Simulation summary

DFT-r2SCAN predicts that the boron–aluminum complex (B_C–Al_Si) in 4H-carborundum (4H polytype, charge +4, C3v symmetry, local vibrational mode: the highest of 2, mostly of atoms other than the defect's B, 2-fold degenerate, in a phonon gap) (remark: its lab check passed, but had no case like this) has a mode frequency (harmonic) of 678 1/cm.

rev-vdW-DF2 predicts that the band of the twist of CH2 bonded to two C (mixed with the bend of NH bonded to two Si; the lower in wavenumber of 2 such; one mode per cell) at the reacting site after the step Ru(chd)(CO)3 → Ru(chd)(CO)2* + CO (chd = 1,3-cyclohexadiene) on β-Si3N4(0001) with 6.0 NH2 and 6.0 NH per nm² (1.5 nm² cell) (remark: such values missed their lab check in r2SCAN+rVV10; the product may have lower forms) has a harmonic normal-mode frequency of 1156 1/cm.

DFT-PBEsol gives the band of the antisymmetric deformation of GeH3 bonded to Ge (2 modes per cell) at the reacting site after the step Ge2H6(g) → Ge2H5* + H* (at the two atoms of one dimer (bare Si and bare Ge)) on otherwise H-passivated Si(001)-(2×1) surface (A_cell = 2.4 nm²) (remark: the product may have lower forms) a harmonic vibrational frequency (intensity-weighted average) of 835 1/cm.

rev-vdW-DF2 predicts that the band of the bend of OH bonded to Si (the 2nd highest in wavenumber of 3 such; 2 modes per cell) at the reacting site before the step O-H* + O-MoOCl3* → (O)2MoOCl2* + HCl (earlier: MoOCl4 binds at O-H and loses Cl as HCl) on amorphous SiO2 with a surface OH density of 4.1 nm⁻² (A_cell = 1.5 nm²) (remark: such values missed their lab check in r2SCAN+rVV10; one small patch, and a learned potential made the glass) has a harmonic vibrational frequency (intensity-weighted average) of 867 1/cm.

DFT-PBEsol gives the band of the antisymmetric Mo-O stretch of O bonded to three Mo and Si (the higher in wavenumber of 2 such; one mode per cell) at the reacting site after the step SiMe3(NMe2) → SiMe3* + NMe2* on half a monolayer of O in threefold-hollow sites on Mo(110), 2×1 (A_cell = 1.1 nm²) (remark: such values missed their lab check in r2SCAN+rVV10; the product may have lower forms) a harmonic normal-mode frequency of 440 1/cm.

RPBE at r²SCAN's lattice predicts that the vacancy–nitrogen complex (V_Ga–N_P) in zincblende gallium(III) phosphide (charge -3, C3v symmetry, local vibrational mode: the 2nd highest of 2, in a phonon gap) (remark: its lab check passed, but had no case like this) has a harmonic mode frequency ω (64-site supercell, Brillouin zone sampled at one point) of 294 1/cm.

DFT-r2SCAN predicts that Si on Ga's site next to a vacancy of Ga in wurtzite GaN (P63mc) (charge -1, C1 symmetry, local vibrational mode: the 4th highest of 6 found about its light atoms, in a phonon gap) (remark: its lab check passed, but had no case like this; the defect has a further local mode, which wasn't calculated) has a mode frequency (harmonic) of 454 1/cm, a harmonic frequency with the defect's ²⁸Si replaced by ³⁰Si of 451 1/cm and a harmonic vibrational frequency with one ¹⁴N atom 1.69 Å from the defect's Si replaced by ¹⁵N of 449 1/cm.

PBEsol at r²SCAN's lattice predicts that the silicon–beryllium complex (Si_Al–Be_Al) in B3 aluminium arsenide (charge 0, Cs symmetry, local vibrational mode: the highest of 3) has a harmonic mode frequency ω (64-site supercell, Brillouin zone sampled at one point) of 486 1/cm.